lanthanum vanadite (Pm-3m, No. 221); TPSS (remark: not the ground state); near-Fermi-level density of states (DOS, window half-width ≈ 0.2 eV): 0.629 states/eV per atom; spin polarisation near the Fermi level: 88.49 %
Al2Cu (P4/mmm, No. 123); PBE; near-Fermi-level density of states (DOS, window half-width ≈ 0.2 eV): 0.301 states/eV per atom; mean Fermi speed: 10.63 10⁵ m/s; total energy with respect to the I4/mcm structure: 131.5 meV atom⁻¹
Cr2AlTaSe6 (R3, No. 146); rSCAN; near-Fermi-level density of states (DOS, window half-width ≈ 0.2 eV): 0.295 states/eV per atom; spin polarisation near the Fermi level: -42.66 %; maximum atom-resolved spin moment: 2.882 μB
PbSnSbH (Amm2); rev-vdW-DF2; near-Fermi-level density of states (DOS, window half-width ≈ 0.2 eV): 0.401 states/eV per atom; mean Fermi speed: 10.05 10⁵ m/s
AuInSn3 (Cc, No. 9), +0.5% (100) biaxial strain; revPBE; near-Fermi-level density of states (DOS, window half-width ≈ 0.2 eV): 0.441 states/eV per atom; mean biaxial stress (tension positive): 0.321 GPa
MnCoSn2 (Fm-3m, No. 225), -2.4% (111) biaxial strain; LDA (remark: not the ground state); near-Fermi-level density of states (DOS, window half-width ≈ 0.2 eV): 0.949 states/eV per atom; mean Fermi speed: 1.952 10⁵ m/s; maximum atom-resolved spin moment: 0.000 μB
Ti3MoRuCo (P4mm), +1% biaxial strain in the (001) plane, other dimensions held; RPBE; near-Fermi-level density of states (DOS, window half-width ≈ 0.2 eV): 0.767 states/eV per atom; spin polarisation near the Fermi level: -1.83 %; maximum atom-resolved spin moment: 0.686 μB
CuBiOTe (P4/nmm), -1% biaxial strain in the (001) plane; PBE; near-Fermi-level density of states (DOS, window half-width ≈ 0.2 eV): 0.095 states/eV per atom; strain energy Es: 1.628 meV atom⁻¹; mean biaxial stress (tension positive): -1.211 GPa
dibarium nitride (R-3m, No. 166); PBE; near-Fermi-level density of states (DOS, window half-width ≈ 0.2 eV): 0.613 states/eV per atom; mean Fermi speed: 2.806 10⁵ m/s; orientationally averaged unscreened plasma frequency: 2.076 eV; ab-plane unscreened plasma frequency: 2.477 eV; Drude plasma energy ħω_p along the c axis: 0.814 eV; direction-averaged ρλ: 34.38 10⁻¹⁶ Ω m²
C54 TiSi2 (Fddd), +3% biaxial strain in the (001) plane; PBEsol; near-Fermi-level density of states (DOS, window half-width ≈ 0.2 eV): 0.361 states/eV per atom; strain energy Es: 23.45 meV atom⁻¹; mean biaxial stress (tension positive): 8.691 GPa
rock-salt GaP (Fm-3m); revPBE; near-Fermi-level density of states (DOS, window half-width ≈ 0.2 eV): 0.531 states/eV per atom; mean Fermi speed: 8.078 10⁵ m/s
CrOsHgZn (P4mm, No. 99), under an applied pressure of 8 GPa; PBEsol; near-Fermi-level density of states (DOS, window half-width ≈ 0.2 eV): 0.903 states/eV per atom; mean Fermi speed: 2.650 10⁵ m/s; spin polarisation near the Fermi level: 50.21 %; maximum atom-resolved spin moment: 2.908 μB
RuCoSnAl (P4mm, No. 99), -2% (001) biaxial strain; r²SCAN; near-Fermi-level density of states (DOS, window half-width ≈ 0.2 eV): 0.332 states/eV per atom; spin polarisation near the Fermi level: 28.44 %; maximum atom-resolved spin moment: 0.868 μB
AlBP2 (C2/m, No. 12), under an applied pressure of 8 GPa; rev-vdW-DF2; near-Fermi-level density of states (DOS, window half-width ≈ 0.2 eV): 0.229 states/eV per atom
Mo4Ag (Fmmm, No. 69); PBE; near-Fermi-level density of states (DOS, window half-width ≈ 0.2 eV): 0.653 states/eV per atom
Cd3PBi (P3m1, No. 156), under an applied pressure of 2 GPa; TPSS; near-Fermi-level density of states (DOS, window half-width ≈ 0.2 eV): 0.302 states/eV per atom
GeMoO3, nanosheet; PBE; near-Fermi-level density of states (DOS, window half-width ≈ 0.2 eV): 0.613 states/eV per atom
monoclinic CoGe (C2/m), -0.8% biaxial strain in the (001) plane; PBE; near-Fermi-level density of states (DOS, window half-width ≈ 0.2 eV): 0.538 states/eV per atom
Ti2CN (R-3m, No. 166); PBE; near-Fermi-level density of states (DOS, window half-width ≈ 0.2 eV): 0.329 states/eV per atom
L10 NiZn (P4/mmm), +2% biaxial strain in the (001) plane; PBE; near-Fermi-level density of states (DOS, window half-width ≈ 0.2 eV): 0.341 states/eV per atom; mean Fermi speed: 6.646 10⁵ m/s; strain energy Es: 1.967 meV atom⁻¹; mean biaxial stress (tension positive): 1.361 GPa
B2 MgAg (Pm-3m, No. 221); AM05; near-Fermi-level density of states (DOS, window half-width ≈ 0.2 eV): 0.279 states/eV per atom; mean Fermi speed: 12.85 10⁵ m/s; stiffness matrix element C12: 60.33 GPa; vs experiment: C12 = 59.3 GPa (beta', single crystal, 77 K)
HfTiNO (R3m, No. 160); PBE; near-Fermi-level density of states (DOS, window half-width ≈ 0.2 eV): 0.448 states/eV per atom; mean Fermi speed: 5.026 10⁵ m/s
TaSn2Se6 (P-3m1, No. 164); r2SCAN+rVV10; near-Fermi-level density of states (DOS, window half-width ≈ 0.2 eV): 0.255 states/eV per atom
Cu3Ag3Sn2 (Pmm2), +2% biaxial strain in the (001) plane, other dimensions held; PBEsol; near-Fermi-level density of states (DOS, window half-width ≈ 0.2 eV): 0.272 states/eV per atom; mean biaxial stress (tension positive): 4.175 GPa